Simulation summary

Ga2Au2Sb (P6_3/mmc, #194), (0001) slab, 19.2 Å thick layer
functional: MGGAC
remark: doubtful
density of states N(E) averaged over approximately EF ± 0.2 eV: 0.260 states/eV per atom

CuPdHf (I4mm, #107)
functional: r2SCAN+SOC
density of states N(E) averaged over approximately EF ± 0.2 eV: 0.357 states/eV per atom
average band velocity magnitude at EF: 5.341 10⁵ m/s

Ti2VC (P63/mmc)
functional: r2SCAN
density of states N(E) averaged over approximately EF ± 0.2 eV: 1.007 states/eV per atom

Ga2Co4Mn2C (I4/mmm, #139), (101) slab, 8.4 Å thick layer
functional: PBEsol
density of states N(E) averaged over approximately EF ± 0.2 eV: 0.905 states/eV per atom
largest on-site spin moment: 2.756 μ_B

GaAgCa2N (P2_1/m, #11), (001) slab, 7.4 Å thick layer
functional: PBEsol
density of states N(E) averaged over approximately EF ± 0.2 eV: 0.344 states/eV per atom

PuRu2Si2 (I4/mmm), (100) surface, 4.1 Å film
functional: r2SCAN+SOC
density of states N(E) averaged over approximately EF ± 0.2 eV: 1.089 states/eV per atom
largest on-site spin moment: 4.943 μ_B
maximum absolute local orbital moment: 1.519 μ_B

Ca6GaAl (I4/mmm), (100) surface, 13.1 Å film
functional: vdW-DF3-opt1
remark: doubtful
density of states N(E) averaged over approximately EF ± 0.2 eV: 0.932 states/eV per atom

InAg2Au3 (Pmmn, #59), (100) slab, 4.8 Å thick layer
functional: HISS
remark: doubtful
density of states N(E) averaged over approximately EF ± 0.2 eV: 0.329 states/eV per atom

VW8 (I4/mmm), (100) surface, 18.8 Å film
functional: HSE06
density of states N(E) averaged over approximately EF ± 0.2 eV: 0.441 states/eV per atom

SnCa3Se4, (110)-cut slab, ~12 Å slab cut parallel to {100} of the cubic parent structure, with Cd occupying the outermost Ca sites
functional: optPBE-vdW
density of states N(E) averaged over approximately EF ± 0.2 eV: 0.097 states/eV per atom

MoPt2 (Immm), (110) surface, 6.8 Å film
functional: PBEsol
density of states N(E) averaged over approximately EF ± 0.2 eV: 0.796 states/eV per atom

BaFeRhAs2 (I-4m2)
functional: HSE06
density of states N(E) averaged over approximately EF ± 0.2 eV: 0.322 states/eV per atom

Co2TaB4 (Immm, #71), (001) slab, 6.2 Å thick layer
functional: r2SCAN+rVV10
density of states N(E) averaged over approximately EF ± 0.2 eV: 0.642 states/eV per atom

AgNiSr3 (C2/m, #12)
functional: PBEsol
density of states N(E) averaged over approximately EF ± 0.2 eV: 0.855 states/eV per atom
GH: 10.59 GPa
isotropic Young's modulus in the Voigt–Reuss–Hill (VRH) scheme: 26.16 GPa
isotropic Poisson ratio (VRH): 0.236
polycrystalline P-wave velocity: 2.673 km/s
transverse acoustic velocity vT in polycrystalline form: 1.572 km/s

CoRuLaB2 (I-4m2, #119)
functional: r2SCAN+rVV10
density of states N(E) averaged over approximately EF ± 0.2 eV: 0.292 states/eV per atom

Pd2AuCu2, (001) film, about 9 Å thick ({110} on the underlying tetragonal axes)
functional: HSE06
density of states N(E) averaged over approximately EF ± 0.2 eV: 0.256 states/eV per atom

Pd7Rh2 (P-31m, #162), (10-10) slab, 8.2 Å thick layer
functional: r2SCAN
density of states N(E) averaged over approximately EF ± 0.2 eV: 1.880 states/eV per atom

Cr2Zr3N5 (C2/m, #12), (100) slab, 17.5 Å thick layer
functional: r2SCAN
density of states N(E) averaged over approximately EF ± 0.2 eV: 0.224 states/eV per atom
near-EF spin polarization: -19.51 %
largest on-site spin moment: 3.121 μ_B

Pt4RuW5 (P4/mmm, #123)
functional: LDA
density of states N(E) averaged over approximately EF ± 0.2 eV: 0.621 states/eV per atom

AlFe5Mn2 (I4/mmm, #139), (100) slab, 7.7 Å thick layer
functional: HISS
density of states N(E) averaged over approximately EF ± 0.2 eV: 0.200 states/eV per atom
near-EF spin polarization: 30.06 %
largest on-site spin moment: 3.895 μ_B

Ir4Ni (R-3m), (10-11) surface, 7.0 Å film
functional: vdW-DF
density of states N(E) averaged over approximately EF ± 0.2 eV: 1.472 states/eV per atom

WTaS3Se (Pm, #6), two-dimensional (2D) nanosheet, 3L
functional: vdW-DF2
density of states N(E) averaged over approximately EF ± 0.2 eV: 0.430 states/eV per atom

Sn2Au2Ba (P4/nmm, #129)
functional: LDA
remark: doubtful
density of states N(E) averaged over approximately EF ± 0.2 eV: 0.487 states/eV per atom

ZnZr2Si (Amm2, #38), (010) slab, 3.8 Å thick layer
functional: r2SCAN+D3(BJ)
density of states N(E) averaged over approximately EF ± 0.2 eV: 0.838 states/eV per atom